DFT results

r2SCAN gives an O atom (bonded to 2 Ga and 1 Zn; 2.84 Å from the defect) at an O vacancy holding two H (charge 0; as two H on metals; the missing O was bonded to 3 Ga; nearest metals Ga at 1.8 Å, Ga at 2.1 Å, Ga at 2.2 Å, Ga at 3.1 Å and Zn at 3.4 Å) in amorphous gallium-zinc oxide (5:1 Ga:Zn) (remark: such values missed their lab check; a learned potential made the glass) a ¹⁷O quadrupole coupling C_Q (eQV_zz/h) of 4.56 MHz and an EFG asymmetry parameter η of 0.79.
r2SCAN predicts that an O atom (bonded to 1 In, 2 Ga and 1 Zn; 2.42 Å from the defect) at an O vacancy (charge 0; the missing O was bonded to 1 In and 2 Ga; nearest metals Ga at 1.6 Å, Ga at 1.6 Å, In at 2.3 Å, Ga at 3.5 Å and Ga at 3.8 Å) in a-InGaZnO (In:Ga:Zn = 2:3:1) (remark: such values missed their lab check; a learned potential made the glass) has a ¹⁷O quadrupole coupling C_Q (eQV_zz/h) of 1.47 MHz and an EFG asymmetry parameter η of 0.79.
LAK on r²SCAN geometries predicts that an O atom (bonded to 3 Ga at 1.87 to 1.90 Å) in amorphous In-Ga oxide (In:Ga = 1:5) (defect-free, quenched sample 5) (remark: such values missed their lab check; a learned potential made the glass) has a ¹⁷O quadrupole coupling C_Q (eQV_zz/h) of 5.24 MHz.
r²SCAN with semicore states predicts that an O atom (bonded to 2 Ga and 1 Zn at 1.80 to 2.00 Å) in a-InGaZnO (In:Ga:Zn = 2:1:2) (sample 6, generated by quenching, no defect introduced) (remark: such values missed their lab check; a learned potential made the glass) has a ¹⁷O quadrupole coupling C_Q (eQV_zz/h) of 6.81 MHz.
r2SCAN gives an O atom (bonded to 1 In and 2 Ga; 2.62 Å from the defect) at interstitial H (charge +1; as a hydroxyl; nearest metals Ga at 2.3 Å, In at 2.7 Å, Ga at 3.1 Å, In at 3.3 Å and Ga at 3.3 Å) in amorphous indium-gallium oxide (1:2 In:Ga) (remark: such values missed their lab check; a learned potential made the glass) a ¹⁷O quadrupole coupling C_Q (eQV_zz/h) of 4.70 MHz and an EFG asymmetry parameter η of 0.51.
r²SCAN with semicore states gives an O atom (bonded to 2 In and 1 Ga at 1.89 to 2.10 Å) in amorphous In-Ga-Zn oxide (In:Ga:Zn = 3:2:1) (defect-free, quenched sample 7) (remark: such values missed their lab check; a learned potential made the glass) a ¹⁷O quadrupole coupling C_Q (eQV_zz/h) of 3.63 MHz.
r2SCAN predicts that an O atom (bonded to 2 In and 2 Zn; 3.80 Å from the defect) at an O vacancy (charge +2; the missing O was bonded to 3 In and 1 Zn; nearest metals In at 2.1 Å, In at 2.4 Å, In at 2.7 Å, Zn at 2.8 Å and Zn at 3.4 Å) in a-InGaZnO (In:Ga:Zn = 2:1:3) (remark: such values missed their lab check; a learned potential made the glass; includes a lasting rearrangement of the glass) has a ¹⁷O quadrupole coupling C_Q (eQV_zz/h) of -2.68 MHz and an EFG asymmetry parameter η of 0.68.
r2SCAN gives an O atom (bonded to 3 Ga; 3.24 Å from the defect) at an O vacancy (charge +2; the missing O was bonded to 3 Ga; nearest metals Ga at 2.4 Å, Ga at 2.5 Å, Ga at 2.7 Å, Ga at 3.1 Å and Ga at 3.7 Å) in amorphous Ga2O3 (remark: such values missed their lab check; a learned potential made the glass; includes a lasting rearrangement of the glass) a ¹⁷O quadrupole coupling C_Q (eQV_zz/h) of 6.01 MHz and an EFG asymmetry parameter η of 0.49.
LAK on r²SCAN geometries gives an O atom (bonded to 4 In at 2.17 to 2.37 Å) in a-In2O3 (sample 5, generated by quenching, no defect introduced) (remark: such values missed their lab check; a learned potential made the glass) a ¹⁷O quadrupole coupling C_Q (eQV_zz/h) of -2.64 MHz.
LAK on r²SCAN geometries predicts that an O atom (bonded to 4 In; 3.79 Å from the defect) at interstitial H (charge +1; as a hydroxyl; nearest metals Zn at 2.2 Å, In at 2.5 Å, In at 2.7 Å, Zn at 2.8 Å and Zn at 2.9 Å) in amorphous In-Zn oxide (In:Zn = 1:2) (remark: such values missed their lab check; a learned potential made the glass; the sign means little, as η is near 1) has a ¹⁷O quadrupole coupling C_Q (eQV_zz/h) of -2.08 MHz.
HSE06 on r²SCAN geometries gives an O atom (bonded to 3 Ga; 3.15 Å from the defect) at an O vacancy (charge +2; the missing O was bonded to 2 In and 1 Ga; nearest metals In at 2.3 Å, Ga at 2.7 Å, In at 2.8 Å, Ga at 3.1 Å and Ga at 3.3 Å) in amorphous In-Ga-Zn oxide (In:Ga:Zn = 1:4:1) (remark: such values missed their lab check; a learned potential made the glass) a ¹⁷O quadrupole coupling C_Q (eQV_zz/h) of 6.47 MHz.
r2SCAN predicts that an O atom (of a hydroxyl; neighbours In at 2.17 Å (which has 5 O), In at 2.26 Å (6 O), Zn at 2.26 Å (5 O); H at 0.971 Å; 0.97 Å from the defect) at interstitial H (charge +1; as a hydroxyl; nearest metals In at 2.6 Å, Zn at 2.7 Å, In at 2.8 Å, Zn at 2.9 Å and In at 3.0 Å) in a-InGaZnO (In:Ga:Zn = 1:2:1) (remark: such values missed their lab check; a learned potential made the glass) has a ¹⁷O quadrupole coupling C_Q (eQV_zz/h) of -6.76 MHz and an EFG asymmetry parameter η of 0.78.
LAK on r²SCAN geometries gives an O atom (bonded to 1 Ga and 3 Zn; 2.64 Å from the defect) at an O vacancy with one H 2.1 Å away (charge -1; as H on metal; the missing O was bonded to 2 Ga and 1 Zn; the metals nearest to the vacant site are Ga at 1.6 Å, Zn at 1.9 Å, Ga at 1.9 Å, Ga at 2.7 Å and Zn at 3.4 Å) in amorphous In-Ga-Zn oxide (In:Ga:Zn = 2:1:1) (remark: such values missed their lab check; a learned potential made the glass; it may ionize in a larger cell; metals trap two of the electrons, and in HSE06 such forms are almost never as stable as charge +1) a ¹⁷O quadrupole coupling C_Q (eQV_zz/h) of -2.40 MHz.
r²SCAN with semicore states predicts that an O atom (bonded to 3 In and 1 Ga at 2.00 to 2.31 Å) in amorphous indium-gallium oxide (2:1 In:Ga) (sample 3, generated by quenching, no defect introduced) (remark: such values missed their lab check; a learned potential made the glass) has a ¹⁷O quadrupole coupling C_Q (eQV_zz/h) of -1.62 MHz.
HSE06 on r²SCAN geometries predicts that an O atom (neighbours In at 2.03 Å (which has 4 O), In at 2.11 Å (5 O), In at 2.13 Å (6 O); 3.08 Å from the defect) at an O vacancy (charge +2; the missing O was bonded to 2 In and 1 Ga; nearest metals Ga at 2.0 Å, In at 2.5 Å, In at 3.0 Å, In at 3.2 Å and Ga at 3.4 Å) in amorphous In-Ga oxide (In:Ga = 3:1) (remark: such values missed their lab check; a learned potential made the glass; includes a lasting rearrangement of the glass; the sign means little, as η is near 1) has a ¹⁷O quadrupole coupling C_Q (eQV_zz/h) of 3.59 MHz and an EFG asymmetry parameter η of 0.91.
r2SCAN predicts that an O atom (bonded to 1 In, 1 Ga and 2 Zn; 2.84 Å from the defect) at an O vacancy (charge 0; the missing O was bonded to 1 In, 1 Ga and 2 Zn; nearest metals Zn at 1.6 Å, Zn at 1.7 Å, In at 2.2 Å, Ga at 2.4 Å and Zn at 2.8 Å) in amorphous In-Ga-Zn oxide (In:Ga:Zn = 1:3:6) (remark: such values missed their lab check; a learned potential made the glass; the sign means little, as η is near 1) has a ¹⁷O quadrupole coupling C_Q (eQV_zz/h) of -4.94 MHz and an EFG asymmetry parameter η of 1.
r2SCAN predicts that an O atom (bonded to 2 Ga and 1 Zn; 3.20 Å from the defect) at an O vacancy (charge +2; the missing O was bonded to 2 Ga and 1 Zn; nearest metals Zn at 2.6 Å, Zn at 3.0 Å, Ga at 3.1 Å, Ga at 3.2 Å and Ga at 3.6 Å) in amorphous gallium-zinc oxide (2:1 Ga:Zn) (remark: such values missed their lab check; a learned potential made the glass) has a ¹⁷O quadrupole coupling C_Q (eQV_zz/h) of 5.69 MHz and an EFG asymmetry parameter η of 0.52.
r²SCAN with semicore states predicts that an O atom (bonded to 2 In and 2 Zn at 2.00 to 2.34 Å) in amorphous In-Ga-Zn oxide (In:Ga:Zn = 1:1:4) (defect-free, quenched sample 5) (remark: such values missed their lab check; a learned potential made the glass) has a ¹⁷O quadrupole coupling C_Q (eQV_zz/h) of -1.07 MHz.
HSE06 on r²SCAN geometries predicts that an O atom (bonded to 2 In and 2 Zn; 3.54 Å from the defect) at an O vacancy holding one H (charge -1; as H on metal; the missing O was bonded to 2 In and 2 Zn; nearest metals Zn at 1.7 Å, In at 1.9 Å, Zn at 2.2 Å, In at 2.4 Å and Zn at 3.3 Å) in a-InGaZnO (In:Ga:Zn = 3:1:1) (remark: such values missed their lab check; a learned potential made the glass; it may ionize in a larger cell; metals trap two of the electrons, and in HSE06 such forms are almost never as stable as charge +1; the sign means little, as η is near 1) has a ¹⁷O quadrupole coupling C_Q (eQV_zz/h) of -3.06 MHz.
LAK on r²SCAN geometries predicts that an O atom (bonded to 2 Ga and 1 Zn at 1.85 to 1.93 Å) in amorphous gallium-zinc oxide (1:2 Ga:Zn) (sample 6, generated by quenching, no defect introduced) (remark: such values missed their lab check; a learned potential made the glass) has a ¹⁷O quadrupole coupling C_Q (eQV_zz/h) of 2.46 MHz.
HSE06 on r²SCAN geometries predicts that an O atom (bonded to 2 In and 2 Zn; 4.00 Å from the defect) at interstitial H (charge -1; as a hydroxyl; nearest metals Zn at 2.4 Å, Zn at 2.4 Å, In at 2.6 Å, In at 2.7 Å and Ga at 3.1 Å) in a-InGaZnO (In:Ga:Zn = 5:1:6) (remark: such values missed their lab check; a learned potential made the glass; it may ionize in a larger cell; metals trap two of the electrons, and in HSE06 such forms are almost never as stable as charge +1) has a ¹⁷O quadrupole coupling C_Q (eQV_zz/h) of -3.03 MHz.
HSE06 on r²SCAN geometries predicts that an O atom (bonded to 2 In and 2 Zn; to 2 In and 1 Zn without the defect; 3.54 Å from the defect) at interstitial H (charge +1; as a hydroxyl; nearest metals Zn at 2.4 Å, In at 2.6 Å, In at 2.8 Å, In at 2.8 Å and In at 3.4 Å) in amorphous In-Zn oxide (In:Zn = 2:1) (remark: such values missed their lab check; a learned potential made the glass; includes a lasting rearrangement of the glass) has a ¹⁷O quadrupole coupling C_Q (eQV_zz/h) of 2.71 MHz.
LAK on r²SCAN geometries gives an O atom (bonded to 2 In and 1 Ga at 1.82 to 2.13 Å) in amorphous In-Ga oxide (In:Ga = 1:1) (defect-free, quenched sample 5) (remark: such values missed their lab check; a learned potential made the glass) a ¹⁷O quadrupole coupling C_Q (eQV_zz/h) of 4.63 MHz.
r2SCAN predicts that an O atom (bonded to 1 In, 1 Ga and 1 Zn; 3.92 Å from the defect) at an O vacancy with one H 4.0 Å away (charge -1; as H on metal; the missing O was bonded to 2 In and 1 Ga; the metals nearest to the vacant site are Zn at 1.7 Å, In at 2.0 Å, In at 2.5 Å, Zn at 3.0 Å and Ga at 3.5 Å) in amorphous InGaZnO4 quenched at 270 K/ps (remark: such values missed their lab check; a learned potential made the glass; it may ionize in a larger cell; metals trap two of the electrons, and in HSE06 such forms are almost never as stable as charge +1) has a ¹⁷O quadrupole coupling C_Q (eQV_zz/h) of 4.20 MHz and an EFG asymmetry parameter η of 0.37.
HSE06 on r²SCAN geometries gives an O atom (bonded to 1 In and 3 Zn; 2.94 Å from the defect) at an O vacancy holding one H (charge +1; as H on metal; the missing O was bonded to 3 In; nearest metals In at 1.9 Å, In at 2.3 Å, In at 2.6 Å, Zn at 3.3 Å and Zn at 3.3 Å) in amorphous indium-zinc oxide (1:1 In:Zn) (remark: such values missed their lab check; a learned potential made the glass; includes a lasting rearrangement of the glass) a ¹⁷O quadrupole coupling C_Q (eQV_zz/h) of 2.19 MHz.
LAK on r²SCAN geometries predicts that an O atom (bonded to 3 In and 1 Zn; 2.60 Å from the defect) at an O vacancy holding two H (charge 0; as two H on metals; the missing O was bonded to 3 In; nearest metals In at 2.0 Å, In at 2.3 Å, In at 2.5 Å, Zn at 2.9 Å and In at 3.4 Å) in amorphous indium-zinc oxide (5:1 In:Zn) (remark: such values missed their lab check; a learned potential made the glass) has a ¹⁷O quadrupole coupling C_Q (eQV_zz/h) of 0.94 MHz.
r2SCAN gives an O atom (bonded to 3 In and 1 Ga; 2.86 Å from the defect) at an O vacancy with one H 4.1 Å away (charge -1; as H on metal; the missing O was bonded to 3 In and 1 Ga; the metals nearest to the vacant site are In at 1.6 Å, In at 1.7 Å, In at 2.5 Å, In at 3.3 Å and In at 3.4 Å) in a-InGaZnO (In:Ga:Zn = 4:1:1) (remark: such values missed their lab check; a learned potential made the glass; it may ionize in a larger cell; metals trap two of the electrons, and in HSE06 such forms are almost never as stable as charge +1) a ¹⁷O quadrupole coupling C_Q (eQV_zz/h) of 2.29 MHz and an EFG asymmetry parameter η of 0.34.
HSE06 on r²SCAN geometries gives an O atom (bonded to 4 Zn; 3.03 Å from the defect) at an O vacancy holding one H (charge +1; as H on metal; the missing O was bonded to 1 In and 3 Zn; nearest metals Zn at 2.0 Å, Zn at 2.1 Å, In at 2.4 Å, Zn at 2.8 Å and Zn at 3.4 Å) in amorphous In-Zn oxide (In:Zn = 1:3) (remark: such values missed their lab check; a learned potential made the glass) a ¹⁷O quadrupole coupling C_Q (eQV_zz/h) of -1.55 MHz.
LAK on r²SCAN geometries predicts that an O atom (bonded to 2 Ga and 1 Zn; 1.69 Å from the defect) at an O vacancy (charge 0; the missing O was bonded to 2 Ga and 1 Zn; nearest metals Zn at 1.5 Å, Ga at 1.8 Å, Ga at 2.1 Å, Zn at 3.1 Å and Zn at 3.3 Å) in a-InGaZnO (In:Ga:Zn = 1:1:2) (remark: such values missed their lab check; a learned potential made the glass; includes a lasting rearrangement of the glass) has a ¹⁷O quadrupole coupling C_Q (eQV_zz/h) of 4.47 MHz.
r2SCAN predicts that an O atom (neighbours Ga at 1.83 Å (which has 4 O), Ga at 1.85 Å (3 O), Zn at 1.99 Å (4 O); 3.44 Å from the defect) at an O vacancy holding one H (charge -1; as H on metal; the missing O was bonded to 2 Ga and 1 Zn; nearest metals Ga at 1.4 Å, Ga at 2.0 Å, Zn at 2.0 Å, Ga at 3.3 Å and Ga at 3.5 Å) in amorphous gallium-zinc oxide (1:1 Ga:Zn) (remark: such values missed their lab check; a learned potential made the glass; metals trap two of the electrons; includes a lasting rearrangement of the glass) has a ¹⁷O quadrupole coupling C_Q (eQV_zz/h) of 3.93 MHz and an EFG asymmetry parameter η of 0.17.
r2SCAN gives an O atom (bonded to 4 In; 2.63 Å from the defect) at an O vacancy (charge 0; the missing O was bonded to 3 In and 1 Ga; nearest metals In at 1.9 Å, In at 2.1 Å, In at 2.3 Å, Ga at 2.9 Å and Zn at 3.3 Å) in a-InGaZnO (In:Ga:Zn = 3:1:2) (remark: such values missed their lab check; a learned potential made the glass) a ¹⁷O quadrupole coupling C_Q (eQV_zz/h) of 4.74 MHz and an EFG asymmetry parameter η of 0.33.
HSE06 on r²SCAN geometries predicts that an O atom (bonded to 2 In and 2 Zn; 2.87 Å from the defect) at an O vacancy (charge +2; the missing O was bonded to 1 In and 2 Ga; nearest metals In at 2.2 Å, Ga at 2.4 Å, Ga at 2.8 Å, Ga at 2.9 Å and Zn at 3.0 Å) in a-InGaZnO (In:Ga:Zn = 1:3:2) (remark: such values missed their lab check; a learned potential made the glass) has a ¹⁷O quadrupole coupling C_Q (eQV_zz/h) of -1.94 MHz.